{"compound": "Sr2AgAuBi2", "space_group": "P-6m2", "system": "(11-20) surface, 4.9 Å film", "method": "PBE+D4", "ionization potential [eV]": 3.8}
{"compound": "Rb2CdCl4(100) surface", "space_group": "I4/mmm", "system": "film thickness 10.4 Å", "method": "DFT (r2SCAN)", "EA [eV]": 2.6}
{"compound": "In4AlGaP4As2", "space_group": "Cm", "method": "revPBE+D3(BJ)", "effective mass of electrons [mₑ]": 0.06}
{"compound": "hexagonal-diamond Ge(10-10) surface", "space_group": "P6_3/mmc", "system": "6.9 Å slab, dangling bonds saturated with H", "method": "DFT (LDA)", "E_surf with the bulk solid and H2 molecules as reference states [J m-2]": 0.166}
{"compound": "Al2NP", "space_group": "P3m1", "system": "(11-20) surface, 7.0 Å film", "method": "BLYP", "EA [eV]": 3.4}
{"compound": "Cs(0001) surface", "space_group": "P6_3/mmc", "system": "film thickness 8.8 Å", "method": "DFT (PBE)", "electron work function [eV]": 2.1, "lab value": "Cs (Im-3m): work function 1.9 eV (photoelectric)"}
{"compound": "rock-salt ZrN", "space_group": "Fm-3m", "system": "P substituting for N, 6.25% P", "method": "DFT (PBE)", "average DOS within approximately ±0.4 eV of the Fermi level [states/eV per atom]": 0.331}
{"compound": "Ca2Zr2SO5", "space_group": "Pmn21", "method": "DFT (PBE)", "effective mass of electrons [mₑ]": 0.90}